Relaxed structures from a DFT study of N on O's site near the interface of amorphous Al2O3 on amorphous InGaZn4O7

They can include metastable forms and reference structures, such as a clean host or a free molecule. Learned potentials proposed many of the starting structures, and made any amorphous part.

A periodic cell (Al52Ga11In11NO154Zn44, charge +5), relaxed in HSE06:
273
Lattice="11 0 0 0 11 0 0 0 25.5228" pbc="T T T"
Al 3.771 1.348 0.059
Zn 3.754 4.418 0.107
Zn 0.705 1.359 0.224
O 5.701 3.938 0.177
O 8.677 7.754 0.186
Zn 2.37 6.972 0.349
Al 10.835 4.614 0.39
Zn 5.2 8.655 0.351
Ga 6.749 0.484 0.529
Zn 10.625 7.908 0.473
O 7.085 9.71 0.572
In 7.67 5.811 0.678
O 3.309 8.831 0.769
Zn 8.719 2.312 1.41
O 6.102 7.207 1.396
O 3.089 5.624 1.452
O 4.083 1.867 1.713
O 10.522 1.57 1.816
O 6.973 1.347 2.128
O 7.863 3.975 2.077
O 0.934 7.629 2.107
In 7.803 8.439 2.128
O 10.956 4.518 2.166
In 5.838 3.191 2.259
Zn 4.561 6.554 2.37
Zn 1.446 5.741 2.579
O 8.731 6.589 2.578
Zn 2.44 8.908 2.6
Zn 10.705 10.904 2.759
Ga 3.12 0.976 3.026
O 9.573 9.348 2.99
O 1.722 10.705 3.004
Zn 0.378 2.82 3.169
O 4.985 4.886 3.276
Zn 10.538 7.682 3.512
O 3.841 7.902 3.628
In 8.963 4.832 3.667
O 6.997 9.559 3.663
Zn 6.355 0.608 3.843
O 2.227 2.445 3.792
O 4.434 10.994 3.842
O 5.544 2.513 4.345
Zn 5.294 8.971 4.434
In 3.497 3.902 4.5
O 1.984 5.478 4.467
Ga 8.675 9.99 4.63
O 10.22 3.412 4.699
O 10.29 0.167 4.78
Zn 5.794 5.754 4.828
O 1.003 8.431 4.855
Zn 1.117 10.402 4.989
O 9.968 6.372 5.068
Zn 2.67 7.304 5.088
O 7.601 5.035 5.327
O 7.667 0.377 5.409
O 6.369 7.392 5.593
Zn 4.261 0.506 5.702
In 0.378 4.882 5.731
Zn 9.378 1.557 5.889
Ga 8.146 6.891 5.933
O 8.93 8.659 5.909
O 4.614 4.67 6.024
In 6.405 3.219 6.118
O 2.382 0.263 6.196
O 4.974 9.716 6.221
In 10.812 8.024 6.531
O 1.654 3.612 6.753
Zn 1.426 1.698 6.948
O 3.256 7.666 6.902
Zn 6.59 10.684 6.897
O 5.38 1.41 7.059
O 8.139 2.483 7.123
Zn 5.322 8.065 7.21
Zn 2.834 9.596 7.32
O 0.446 6.212 7.476
O 10.632 1.451 7.59
O 0.843 9.312 7.701
O 8.538 6.816 7.837
Zn 4.53 5.104 7.904
O 6.067 3.934 8.143
Zn 2.159 6.926 8.277
Zn 4.087 1.245 8.511
Zn 9.604 2.832 8.501
Zn 7.2 5.441 8.489
O 6.661 9.504 8.467
Zn 10.937 10.773 8.498
Zn 6.835 2.21 8.644
Ga 1.786 3.892 8.569
O 5.604 6.68 8.576
Zn 10.135 5.753 8.937
O 3.762 10.345 8.89
O 2.473 2.215 8.964
O 2.972 5.196 9.062
O 8.676 4.463 9.292
In 8.152 8.334 9.28
O 0.264 4.074 9.56
O 9.364 10.035 9.642
O 5.543 1.404 9.905
O 2.194 7.742 10.007
Zn 5.542 10.275 9.97
O 8.46 1.972 10.061
O 1.057 0.018 10.159
Zn 5.226 7.386 10.273
O 10.152 7.093 10.42
In 2.717 9.687 10.583
Ga 8.401 0.266 10.719
In 1.941 1.756 10.948
Ga 8.237 3.647 10.914
Zn 3.167 5.25 11.04
O 7.284 7.338 11.018
Ga 0.845 7.306 11.128
O 4.603 8.927 11.223
Zn 10.733 10.047 11.152
Ga 5.253 2.49 11.315
O 6.464 3.871 11.274
O 6.963 10.409 11.329
O 3.572 3.304 11.529
Zn 0.084 4.446 11.545
O 3.249 0.367 11.781
O 4.609 6.226 11.817
O 9.19 4.86 11.977
Zn 8.954 6.856 12.001
O 0.421 2.601 12.123
Zn 6.385 5.639 12.075
O 1.456 5.8 12.067
O 0.732 8.818 12.127
O 9.539 0.134 12.185
Zn 7.226 9.14 12.682
Zn 4.495 7.894 12.903
Ga 9.998 1.693 12.975
O 8.293 2.484 12.991
O 5.375 1.686 13.093
Al 3.817 0.637 13.397
Zn 3.699 3.425 13.485
O 8.703 8.143 13.57
Zn 8.619 4.399 13.842
O 2.832 7.692 13.814
Zn 10.74 8.675 13.809
Ga 7.059 1.496 13.918
O 6.972 5.448 13.906
Al 1.776 6.274 13.966
O 2.784 1.827 14.073
Zn 1.129 2.834 14.167
O 6.057 8.27 14.202
O 2.405 4.59 14.253
O 0.136 6.863 14.309
O 7.052 10.701 14.327
O 10.363 4.03 14.431
O 4.083 10.168 14.366
O 10.805 1.38 14.534
O 1.16 9.787 14.807
Al 2.748 9.027 14.951
Al 7.825 7.869 15.194
Al 5.673 9.794 15.169
N 5.111 3.33 15.345
Al 5.9 5.732 15.275
Al 0.263 0.09 15.562
O 7.709 1.635 15.735
O 4.263 5.805 15.797
O 4.747 2.283 15.875
O 6.039 3.931 15.886
O 9.665 10.337 15.943
O 1.809 6.297 16.006
Al 7.983 10.876 15.967
Al 10.524 3.932 16.117
Al 2.519 4.711 16.07
Al 0.107 6.892 16.109
O 9.343 7.668 16.171
O 1.254 3.342 16.281
O 6.88 6.74 16.259
O 7.163 9.245 16.338
O 3.333 8.526 16.553
O 5.423 10.903 16.646
O 8.91 3.656 16.924
O 10.529 5.476 16.997
O 0.804 0.67 17.053
O 0.522 8.363 17.144
Al 9.918 9.028 17.102
Al 3.631 6.509 17.365
Al 5.046 1.42 17.51
Al 1.677 2.042 17.489
Al 8.033 2.16 17.472
O 7.828 0.226 17.827
O 3.114 4.698 17.753
Al 2.109 8.685 17.847
O 3.334 1.524 17.934
Al 9.087 5.148 17.903
Al 6.635 7.206 17.955
Al 6.348 10.209 18.024
O 6.357 2.499 18.18
O 5.148 6.413 18.423
O 7.939 6.25 18.586
O 2.606 7.213 18.632
O 9.355 1.87 18.733
O 9.551 9.464 18.75
O 1.206 2.956 18.911
O 6.134 8.719 18.898
O 2.316 10.074 18.867
O 5.226 0.26 19.153
Al 9.229 0.181 19.307
Al 3.397 0.371 19.31
Al 2.645 4.227 19.411
Al 10.499 2.996 19.483
O 9.438 4.432 19.478
Al 5.855 3.169 19.744
O 4.057 3.143 20.021
O 1.282 5.237 20.106
Al 5.304 5.913 20.137
Al 10.125 8.499 20.118
O 6.591 4.703 20.166
O 0.856 8.405 20.211
O 10.827 0.274 20.292
Al 8.303 5.546 20.34
Al 2.174 6.949 20.349
O 9.33 7.039 20.47
Al 5.171 8.641 20.538
Al 1.295 10.15 20.46
O 7.944 10.959 20.542
O 3.679 5.579 20.613
O 2.552 0.439 20.843
Al 6.325 0.455 21.021
O 3.454 8.339 20.962
O 5.995 2.143 21.129
O 6.014 7.193 21.133
O 10.865 2.889 21.18
Al 0.831 4.332 21.54
O 5.423 10.04 21.535
O 9.631 9.211 21.657
Al 0.013 1.243 21.895
Al 4.292 2.711 21.858
O 2.454 3.71 22.108
O 8.553 5.566 22.131
O 1.988 6.614 22.142
Al 9.152 7.321 22.233
Al 8.556 10.503 22.247
O 0.943 10.276 22.387
O 9.402 1.108 22.589
Al 3.454 5.346 22.557
Al 2.52 0.361 22.653
O 4.138 1.165 22.739
Al 3.129 8.065 22.748
O 4.896 4.132 22.79
O 6.957 0.37 22.894
O 10.974 4.825 23.008
O 7.75 7.971 23.01
O 1.299 1.641 23.114
O 4.372 6.844 23.122
Al 6.119 7.239 23.101
O 10.586 7.527 23.26
O 7.729 3.387 23.408
Al 9.147 4.572 23.418
Al 10.721 9.336 23.438
O 3.359 9.864 23.438
Al 5.175 10.575 23.366
Al 8.047 1.67 23.575
Al 0.958 6.38 23.671
Al 1.853 3.292 23.885
O 9.062 9.96 23.918
Al 6.205 4.236 23.999
O 5.849 8.908 24.039
O 2.452 5.119 24.116
O 6.675 5.905 24.208
O 2.072 7.896 24.191
Al 7.823 8.885 24.582
O 3.261 2.769 24.784
Al 2.236 9.582 25.022
O 5.179 0.408 25.059
O 0.423 9.543 25.108
O 0.601 3.21 25.186
O 9.222 4.73 25.179
O 8.106 1.452 25.282
O 0.482 6.179 25.428
O 2.325 0.33 25.503

A periodic cell (Al52Ga11In11NO154Zn44, charge +5), relaxed in HSE06:
273
Lattice="11 0 0 0 11 0 0 0 25.5228" pbc="T T T"
Zn 3.593 4.433 0.012
Zn 0.595 1.398 0.125
O 5.552 3.961 0.157
O 8.594 7.774 0.203
Al 10.738 4.628 0.356
Zn 2.28 7.031 0.402
Zn 10.548 7.907 0.389
Zn 5.136 8.681 0.408
Ga 6.694 0.521 0.494
In 7.598 5.858 0.647
O 7.049 9.755 0.614
O 3.244 8.889 0.782
Zn 8.641 2.364 1.383
O 3.024 5.62 1.42
O 6.053 7.221 1.456
O 3.936 1.922 1.631
O 10.446 1.593 1.78
O 7.754 4.031 2.033
O 6.894 1.398 2.096
O 0.913 7.608 2.102
In 7.756 8.469 2.138
In 5.707 3.21 2.186
O 10.865 4.507 2.154
Zn 4.491 6.516 2.354
Zn 1.398 5.706 2.555
O 8.739 6.642 2.596
Zn 2.385 8.923 2.584
Zn 10.629 10.916 2.693
Ga 3.047 0.989 2.949
O 1.642 10.722 2.945
O 9.514 9.375 3.009
Zn 0.331 2.795 3.136
O 4.868 4.867 3.323
Zn 10.46 7.665 3.431
In 8.936 4.83 3.588
O 3.786 7.89 3.603
Zn 6.29 0.548 3.731
O 6.954 9.573 3.704
O 4.353 10.958 3.735
O 2.165 2.425 3.801
O 5.407 2.443 4.242
Zn 5.238 8.931 4.393
O 1.948 5.45 4.458
In 3.435 3.856 4.588
O 10.156 3.379 4.686
Ga 8.652 10.013 4.657
O 10.256 0.179 4.777
Zn 5.752 5.72 4.81
O 0.937 8.425 4.809
Zn 1.069 10.397 4.905
Zn 2.594 7.296 5.031
O 9.894 6.356 5.066
O 7.547 4.951 5.223
O 7.645 0.469 5.369
Zn 4.214 0.509 5.585
O 6.333 7.34 5.586
In 0.319 4.862 5.694
Zn 9.371 1.63 5.851
In 6.454 3.1 5.89
Ga 8.103 6.81 5.922
O 8.851 8.665 5.955
O 2.342 0.233 6.13
O 4.755 4.474 6.102
O 4.925 9.723 6.159
In 10.758 7.992 6.474
O 1.678 3.589 6.634
O 3.225 7.628 6.838
Zn 6.543 10.705 6.805
O 5.368 1.455 6.944
Zn 1.375 1.678 6.863
O 8.066 2.616 7.125
Zn 5.265 8.067 7.179
Zn 2.81 9.565 7.212
O 0.403 6.175 7.419
O 10.577 1.451 7.555
O 0.85 9.201 7.694
O 8.498 6.691 7.784
Zn 4.569 5.106 7.888
Zn 2.089 6.932 8.209
Zn 4.099 1.134 8.383
O 6.614 9.6 8.394
Zn 10.947 10.729 8.39
Ga 1.786 3.86 8.464
O 5.538 6.688 8.54
Zn 6.832 2.185 8.563
Zn 9.59 2.814 8.584
O 2.456 2.139 8.769
Zn 10.033 5.684 8.848
O 3.74 10.273 8.801
O 5.76 3.895 8.929
O 2.925 5.195 8.941
Zn 7.115 5.519 8.987
In 8.123 8.371 9.011
O 0.228 4.016 9.417
O 8.6 4.377 9.454
O 9.379 9.974 9.462
O 5.5 1.355 9.821
Zn 5.547 10.278 10.008
O 8.41 1.906 10.054
O 2.232 7.561 10.053
O 1.037 10.843 10.088
O 10.201 6.917 10.368
Zn 5.452 7.315 10.371
Ga 5.176 3.049 10.503
O 7.411 7.09 10.524
In 2.742 9.552 10.466
Ga 8.376 0.158 10.572
In 1.994 1.617 10.725
Zn 3.224 5.502 10.855
Zn 10.704 9.781 11.015
Ga 8.207 3.543 11.124
Ga 0.819 7.163 11.124
O 4.621 8.864 11.134
O 3.478 3.376 11.205
O 7.079 10.142 11.261
Zn 0.083 4.391 11.408
O 6.457 3.75 11.599
O 3.177 0.229 11.689
Zn 8.801 6.767 11.828
O 0.521 2.532 11.856
O 4.72 6.183 11.904
O 9.558 10.974 11.991
O 9.277 4.843 12.071
O 1.556 5.701 12.098
O 0.534 8.585 12.18
Ga 10.229 1.528 12.58
Zn 5.995 5.162 12.818
O 5.335 1.46 12.934
O 8.605 2.45 12.876
Zn 4.673 8.02 12.906
Zn 7.509 9.454 12.97
Zn 3.08 3.531 13.068
Al 3.652 0.626 13.289
O 8.681 7.925 13.669
O 2.546 1.857 13.765
Al 2.122 6.29 13.805
O 2.975 7.822 13.775
Zn 10.684 8.31 13.916
N 5.852 1.877 14.002
Zn 8.953 4.331 13.957
O 6.116 8.505 14.145
O 3.078 4.888 14.319
O 7.118 4.903 14.28
O 4.076 10.288 14.326
O 10.228 1.03 14.358
Ga 8.232 1.434 14.353
O 7.305 10.806 14.546
O 10.65 3.832 14.617
O 0.654 6.765 14.65
Zn 0.959 2.288 14.713
O 0.991 9.726 14.665
O 5.07 1.83 14.942
Al 2.682 9.192 14.868
Al 7.543 7.757 15.263
Al 5.635 9.927 15.275
Al 0.016 10.906 15.501
Al 6.493 4.91 15.955
O 8.016 1.659 16.133
O 1.733 3.498 16.248
O 4.975 3.942 16.189
Al 3.215 4.531 16.165
O 6.429 6.657 16.204
O 9.553 10.176 16.178
Al 0.001 4.091 16.291
O 1.031 0.978 16.368
O 2.614 6.26 16.383
Al 0.904 6.82 16.389
O 6.914 9.105 16.432
Al 7.849 10.822 16.402
O 8.976 7.425 16.467
O 3.212 9.043 16.493
O 5.58 0.199 16.672
O 7.986 4.438 16.805
Al 5.136 2.087 16.918
O 10.758 5.651 17.015
O 0.568 8.393 17.15
Al 9.83 8.785 17.231
O 10.181 3.013 17.325
Al 1.809 2.111 17.434
Al 8.311 2.753 17.549
Al 8.983 5.768 17.608
O 3.538 1.732 17.697
Al 6.449 7.519 17.857
Al 2.157 9.059 17.868
Al 3.473 6.34 17.958
O 6.39 2.592 18.102
O 3.269 4.611 18.076
O 7.703 10.955 18.137
Al 6.023 10.529 18.296
O 5.114 6.509 18.492
O 7.788 6.659 18.652
O 2.541 7.541 18.716
O 9.612 9.497 18.814
O 2.208 10.535 18.809
O 5.767 8.901 18.903
O 1.329 2.848 18.968
O 8.966 1.989 19.077
O 9.345 4.699 19.114
Al 10.394 3.155 19.159
Al 9.011 0.226 19.395
Al 3.424 0.914 19.404
O 5.145 0.399 19.54
Al 5.921 3.073 19.734
Al 2.652 4.124 19.69
O 1.271 5.406 20.002
O 4.019 2.831 20.114
O 6.595 4.675 20.098
Al 8.299 5.668 20.188
Al 5.371 5.917 20.16
O 0.852 8.628 20.219
Al 10.127 8.623 20.213
O 10.722 0.388 20.347
Al 1.992 7.173 20.384
O 9.48 7.073 20.504
Al 1.26 10.382 20.462
O 3.757 5.461 20.622
Al 5.057 8.689 20.578
O 7.846 10.872 20.701
O 2.514 0.584 20.914
O 10.662 3.153 20.956
O 3.366 8.37 21.01
Al 6.227 0.423 21.126
O 6.101 2.18 21.245
O 5.958 7.244 21.155
Al 0.636 4.553 21.413
Al 10.813 1.563 21.745
O 5.393 9.973 21.7
O 9.625 9.268 21.761
Al 4.44 2.619 21.926
O 2.242 3.863 21.934
O 8.452 5.624 22.039
O 1.891 6.67 22.117
Al 9.11 7.354 22.239
Al 8.513 10.556 22.341
Al 3.367 5.363 22.483
O 1.003 10.208 22.456
O 9.306 1.228 22.596
Al 2.406 0.406 22.695
O 4.098 1.147 22.825
O 4.787 4.118 22.817
Al 3.066 8.102 22.78
O 6.882 0.388 23.017
O 1.133 1.744 22.979
O 10.852 4.893 22.974
O 7.707 8.01 23.023
O 4.3 6.85 23.113
Al 6.057 7.285 23.088
O 10.514 7.549 23.326
O 7.615 3.47 23.416
Al 9.02 4.655 23.364
Al 10.69 9.377 23.433
Al 5.109 10.536 23.439
O 3.337 9.851 23.499
Al 7.935 1.758 23.561
Al 1.695 3.357 23.743
Al 0.898 6.402 23.678
Al 6.101 4.29 24.006
O 2.342 5.133 24.038
O 9.027 10.011 23.991
O 5.819 8.885 24.129
O 6.603 5.945 24.21
O 2.013 7.886 24.222
Al 7.76 8.921 24.595
O 3.101 2.796 24.673
Al 2.174 9.6 24.996
O 5.088 0.4 25.116
O 0.485 3.244 25.119
O 9.134 4.792 25.144
O 0.366 9.547 25.144
O 8.025 1.535 25.272
O 2.216 0.382 25.358
O 0.424 6.177 25.442
Al 3.667 1.397 25.481

A periodic cell (Al52Ga11In11NO154Zn44, charge +4, net moment 1 μB), relaxed in HSE06:
273
Lattice="11 0 0 0 11 0 0 0 25.5228" pbc="T T T"
Zn 3.605 4.436 0.01
Zn 0.614 1.403 0.12
O 5.566 3.963 0.156
O 8.609 7.777 0.193
Al 10.753 4.633 0.351
Zn 2.288 7.033 0.403
Zn 10.563 7.915 0.385
Zn 5.148 8.678 0.39
Ga 6.71 0.521 0.487
In 7.615 5.858 0.648
O 7.067 9.756 0.599
O 3.257 8.893 0.781
Zn 8.654 2.363 1.379
O 3.032 5.622 1.423
O 6.059 7.223 1.444
O 3.956 1.911 1.63
O 10.46 1.594 1.775
O 7.771 4.027 2.038
O 6.908 1.391 2.093
O 10.88 4.511 2.147
O 0.919 7.609 2.107
In 7.766 8.47 2.128
In 5.726 3.209 2.188
Zn 4.503 6.519 2.357
Zn 1.408 5.707 2.567
O 8.735 6.635 2.586
Zn 2.395 8.926 2.588
Zn 10.634 10.92 2.697
Ga 3.053 0.989 2.952
O 9.521 9.374 3.002
O 1.645 10.722 2.952
Zn 0.333 2.802 3.14
O 4.88 4.869 3.322
Zn 10.467 7.665 3.446
In 8.94 4.834 3.608
O 3.79 7.887 3.607
Zn 6.282 0.55 3.737
O 6.953 9.573 3.69
O 2.173 2.434 3.785
O 4.35 10.965 3.752
O 5.432 2.449 4.237
Zn 5.258 8.907 4.41
O 1.955 5.441 4.472
In 3.446 3.851 4.583
O 10.167 3.381 4.69
Ga 8.644 10.013 4.65
O 10.244 0.184 4.775
Zn 5.76 5.705 4.825
O 0.934 8.425 4.819
Zn 1.057 10.399 4.92
Zn 2.595 7.298 5.04
O 9.9 6.342 5.061
O 7.551 4.946 5.245
O 7.63 0.454 5.381
Zn 4.197 0.484 5.611
O 6.331 7.336 5.588
In 0.331 4.848 5.722
Zn 9.366 1.609 5.887
In 6.446 3.077 5.917
Ga 8.103 6.814 5.941
O 8.855 8.655 5.926
O 2.325 0.229 6.144
O 4.754 4.459 6.102
O 4.927 9.708 6.159
In 10.75 7.997 6.49
O 1.669 3.562 6.684
O 3.217 7.63 6.846
Zn 6.529 10.696 6.827
Zn 1.371 1.65 6.94
O 5.33 1.441 6.963
O 8.061 2.59 7.139
Zn 5.278 8.072 7.211
Zn 2.783 9.554 7.228
O 0.394 6.186 7.418
O 10.557 1.435 7.593
O 0.821 9.233 7.696
O 8.504 6.716 7.799
Zn 4.569 5.068 7.899
Zn 2.095 6.895 8.209
Zn 4.064 1.135 8.44
O 6.604 9.54 8.384
Ga 1.79 3.816 8.525
O 5.534 6.654 8.535
Zn 10.932 10.728 8.476
Zn 6.843 2.168 8.587
Zn 9.613 2.805 8.635
O 3.727 10.252 8.8
O 2.4 2.09 8.876
O 5.767 3.866 8.926
O 2.925 5.179 8.933
Zn 10.032 5.694 8.867
Zn 7.114 5.505 8.993
In 8.132 8.367 9.095
O 0.223 4.059 9.436
O 8.605 4.367 9.443
O 9.363 9.998 9.536
O 5.516 1.336 9.826
O 2.19 7.54 10.047
Zn 5.51 10.242 10.002
O 8.405 1.906 10.105
O 1.012 10.828 10.167
O 10.143 6.967 10.365
Zn 5.434 7.262 10.373
Ga 5.183 3.026 10.521
O 7.389 7.046 10.549
In 2.717 9.53 10.473
Ga 8.339 0.165 10.634
In 1.939 1.603 10.909
Zn 3.194 5.503 10.858
Ga 8.222 3.56 11.129
Ga 0.772 7.165 11.123
O 4.597 8.807 11.107
Zn 10.672 9.846 11.142
O 3.479 3.416 11.158
O 7.041 10.098 11.234
Zn 0.077 4.349 11.456
O 6.472 3.783 11.576
O 3.247 0.178 11.653
O 0.242 2.444 11.768
O 4.703 6.151 11.92
Zn 8.785 6.782 11.872
O 9.262 4.846 12.081
O 1.515 5.695 12.089
O 9.414 10.914 12.147
O 0.532 8.578 12.198
Ga 10.067 1.48 12.78
Zn 6.016 5.167 12.824
O 5.167 1.661 12.899
Zn 4.687 8.017 12.9
O 8.487 2.464 12.994
Zn 7.534 9.504 12.979
Zn 3.326 3.535 13.05
Al 3.682 0.638 13.269
O 2.459 1.878 13.444
O 8.691 7.941 13.67
Al 2.101 6.258 13.797
O 2.993 7.767 13.765
Zn 8.965 4.36 13.986
Zn 10.702 8.343 13.952
N 5.569 2.174 14.065
O 6.127 8.506 14.129
Ga 7.456 1.715 14.286
O 3.04 4.835 14.319
O 7.127 4.926 14.298
O 4.065 10.264 14.291
O 10.669 1.145 14.412
Zn 1.033 2.501 14.492
O 7.166 10.878 14.492
O 10.699 3.988 14.586
O 0.652 6.773 14.648
O 1.047 9.691 14.685
Al 2.719 9.146 14.852
O 4.72 1.828 14.998
Al 5.633 9.964 15.247
Al 7.548 7.785 15.254
Al 0.149 10.93 15.541
O 7.991 1.715 16.027
Al 6.487 4.944 15.972
O 9.597 10.173 16.06
O 1.733 3.389 16.215
O 4.98 3.999 16.202
Al 3.205 4.494 16.164
O 6.436 6.695 16.212
Al 0.009 4.064 16.285
Al 7.934 10.869 16.274
O 2.598 6.221 16.365
Al 0.898 6.808 16.382
O 6.97 9.169 16.372
O 8.992 7.426 16.464
O 3.26 8.98 16.477
O 5.54 0.198 16.67
O 1.056 0.716 16.73
O 7.98 4.452 16.813
Al 5.072 2.046 16.886
O 10.776 5.625 17.022
O 0.58 8.384 17.145
Al 9.848 8.817 17.178
O 10.156 2.995 17.296
Al 1.782 2.058 17.477
Al 8.283 2.739 17.508
Al 9.002 5.772 17.601
O 3.521 1.724 17.755
Al 2.184 9.046 17.833
Al 3.472 6.33 17.929
Al 6.457 7.505 17.866
O 7.772 0.005 18.032
O 6.365 2.579 18.06
O 3.251 4.602 18.068
Al 6.1 10.534 18.237
O 5.107 6.514 18.494
O 7.792 6.647 18.647
O 2.535 7.519 18.699
O 9.63 9.508 18.775
O 5.83 8.91 18.883
O 2.34 10.426 18.886
O 1.299 2.896 18.963
O 8.951 2.011 19.069
Al 10.382 3.168 19.141
O 9.367 4.716 19.114
Al 9.043 0.241 19.343
Al 3.471 0.837 19.394
O 5.208 0.384 19.512
Al 5.921 3.066 19.699
Al 2.648 4.118 19.682
O 1.275 5.414 20.014
O 4.045 2.855 20.121
O 6.598 4.669 20.082
Al 8.303 5.67 20.175
Al 5.371 5.91 20.154
O 0.856 8.611 20.23
Al 10.134 8.632 20.181
O 10.757 0.382 20.321
Al 2.003 7.166 20.373
O 9.471 7.09 20.486
Al 5.08 8.693 20.549
Al 1.302 10.358 20.462
O 3.758 5.463 20.623
O 7.878 10.867 20.655
O 2.526 0.612 20.908
O 10.653 3.151 20.952
O 3.391 8.368 20.998
Al 6.261 0.419 21.086
O 5.971 7.242 21.14
O 6.13 2.174 21.218
Al 0.632 4.544 21.405
Al 10.837 1.557 21.721
O 9.645 9.271 21.742
O 5.415 9.977 21.677
Al 4.479 2.616 21.907
O 2.238 3.867 21.939
O 8.468 5.625 22.028
O 1.916 6.681 22.119
Al 9.128 7.359 22.22
Al 8.535 10.559 22.309
O 1.03 10.207 22.446
Al 3.375 5.361 22.476
O 9.328 1.224 22.576
Al 2.426 0.417 22.684
O 4.121 1.152 22.818
O 4.802 4.112 22.815
Al 3.087 8.099 22.768
O 6.909 0.385 22.989
O 1.143 1.741 22.976
O 10.862 4.9 22.97
O 7.725 8.007 23.011
O 4.32 6.846 23.109
Al 6.074 7.282 23.074
O 10.531 7.553 23.312
O 7.631 3.468 23.411
Al 9.032 4.66 23.357
Al 10.708 9.379 23.415
Al 5.13 10.543 23.416
Al 7.959 1.753 23.546
O 3.358 9.854 23.488
Al 1.709 3.358 23.735
Al 0.915 6.407 23.669
Al 6.116 4.288 24.003
O 2.358 5.136 24.039
O 9.043 10.012 23.969
O 5.837 8.888 24.113
O 6.623 5.943 24.203
O 2.038 7.888 24.22
Al 7.778 8.923 24.579
O 3.109 2.795 24.678
Al 2.192 9.6 24.986
O 5.109 0.405 25.101
O 0.497 3.248 25.112
O 9.147 4.793 25.139
O 0.382 9.549 25.129
O 8.041 1.534 25.261
O 2.234 0.381 25.357
O 0.436 6.184 25.434
Al 3.686 1.396 25.478
